Computed values

Formula	Case	Theory	Remark	Total energy difference with respect to the polar Pca2_1 polymorph [meV per formula unit]
Ba-doped tetragonal (P42/nmc) Hf₀.₂₅Zr₀.₇₅O₂ with Ba on 6.25% of cation sites and compensating vacancies on 3.12% of O sites	fully relaxed, single Zr₂₃Hf₇Ba₂O₆₂ SQS	DFT-LDA	the same calculation in r2SCAN+rVV10 missed its lab check; the tetragonal cell is distorted, and is tetragonal only on average	-11.8